Calculated properties

formula & space group & case & functional & remark & result \\
\hline
WS$_2$ & P6$_3$/mmc, No. 194 & 2H phase, stretched in the [10$\bar{1}$0] direction, transverse and shear stresses relaxed & r2SCAN+rVV10 & - & transverse strain perpendicular to the loading direction and to [$\bar{1}$2$\bar{1}$0] at 1% tensile strain -0.1 %; transverse strain perpendicular to the loading direction and to [$\bar{1}$2$\bar{1}$0] at 2.5% tensile strain -0.4 %; transverse strain perpendicular to the loading direction and to [$\bar{1}$2$\bar{1}$0] at 5% tensile strain -0.8 %; transverse strain perpendicular to the loading direction and to [$\bar{1}$2$\bar{1}$0] at 7.5% tensile strain -1.3 %; transverse strain perpendicular to the loading direction and to [$\bar{1}$2$\bar{1}$0] at 10% tensile strain -1.7 %; transverse strain perpendicular to the loading direction and to [$\bar{1}$2$\bar{1}$0] at 12.5% tensile strain -2.1 % \\
W$_5$Si$_3$ & I4/mcm, No. 140 & W$_5$Si$_3$ structure, under uniaxial tensile stress along [001] & r2SCAN meta-GGA & past the first instability in r2SCAN & transverse strain perpendicular to the loading direction and to [100] at 7.5% tensile strain -1.7 %; transverse strain perpendicular to the loading direction and to [100] at 10% tensile strain -2.2 %; transverse strain perpendicular to the loading direction and to [100] at 12.5% tensile strain -2.7 %; transverse strain perpendicular to the loading direction and to [100] at 15% tensile strain -3.2 %; transverse strain perpendicular to the loading direction and to [100] at 17.5% tensile strain -3.6 %; transverse strain perpendicular to the loading direction and to [100] at 20% tensile strain -4.0 % \\
HfS$_2$ & P$\bar{3}$m1, No. 164 & 1T polytype, uniaxial tension along [10$\bar{1}$0], all other stress components relaxed & r2SCAN+rVV10 & - & transverse strain perpendicular to the loading direction and to [$\bar{1}$2$\bar{1}$0] at 1% tensile strain -0.2 %; transverse strain perpendicular to the loading direction and to [$\bar{1}$2$\bar{1}$0] at 2.5% tensile strain -0.5 %; transverse strain perpendicular to the loading direction and to [$\bar{1}$2$\bar{1}$0] at 5% tensile strain -1.0 %; transverse strain perpendicular to the loading direction and to [$\bar{1}$2$\bar{1}$0] at 7.5% tensile strain -1.6 %; transverse strain perpendicular to the loading direction and to [$\bar{1}$2$\bar{1}$0] at 10% tensile strain -2.4 %; transverse strain perpendicular to the loading direction and to [$\bar{1}$2$\bar{1}$0] at 12.5% tensile strain -3.2 % \\
RuO2 & P42/mnm & rutile-type structure, in tension along [110], other stresses relaxed & r2SCAN meta-GGA & run without spin, though a magnetic state lies lower at the highest stress; past the peak, where the crystal may have given way; past the first instability in r2SCAN & transverse strain perpendicular to the loading direction and to [001] at 9.7% tensile strain 4.6 % \\
CuAl$_2$ & I4/mcm, No. 140 & C16-type structure, tensile axis [001], uniaxial stress state & r2SCAN meta-GGA & - & transverse strain perpendicular to the loading direction and to [100] at 1% tensile strain -0.2 %; transverse strain perpendicular to the loading direction and to [100] at 2.5% tensile strain -0.6 %; transverse strain perpendicular to the loading direction and to [100] at 5% tensile strain -1.2 %; transverse strain perpendicular to the loading direction and to [100] at 5.6% tensile strain -1.4 %; transverse strain perpendicular to the loading direction and to [100] at 6.2% tensile strain -1.6 %; transverse strain perpendicular to the loading direction and to [100] at 6.9% tensile strain -1.9 % \\
PtAl2 & Fm-3m & fluorite-type structure, under a constant hydrostatic pressure of 4 GPa, in tension along [100], other stresses relaxed, stress and strain counted from the hydrostatic state & r2SCAN meta-GGA & past the first instability in r2SCAN & transverse strain along [010] at 25% tensile strain -8.6 %; transverse strain along [010] at 27.5% tensile strain -9.2 %; transverse strain along [010] at 30% tensile strain -9.7 %; transverse strain along [010] at 32.5% tensile strain -10.2 %; transverse strain along [010] at 35% tensile strain -10.5 %; transverse strain along [010] at 37.5% tensile strain -11.0 % \\
Co & P6$_3$/mmc, No. 194 & tensile loading in the [2$\bar{1}$$\bar{1}$3] direction, uniaxial stress state & DFT (PBEsol) & past the first instability in PBEsol & transverse strain along [01$\bar{1}$0] at 8.8% tensile strain -0.8 %; transverse strain along [01$\bar{1}$0] at 10% tensile strain -0.7 %; transverse strain along [01$\bar{1}$0] at 10.6% tensile strain -0.6 %; transverse strain along [01$\bar{1}$0] at 11.2% tensile strain -0.5 %; transverse strain along [01$\bar{1}$0] at 11.9% tensile strain -0.3 %; transverse strain along [01$\bar{1}$0] at 12.5% tensile strain 0.0 % \\
NaCl & Fm-3m & in tension along [111], other stresses relaxed & r2SCAN meta-GGA & past the first instability in r2SCAN & transverse strain along [1$\bar{1}$0] at 37.5% tensile strain -2.5 %; transverse strain along [1$\bar{1}$0] at 40% tensile strain -2.2 %; transverse strain along [1$\bar{1}$0] at 42.5% tensile strain -1.8 %; transverse strain along [1$\bar{1}$0] at 45% tensile strain -1.3 %; transverse strain along [1$\bar{1}$0] at 47.5% tensile strain -0.7 %; transverse strain along [1$\bar{1}$0] at 50% tensile strain -0.2 % \\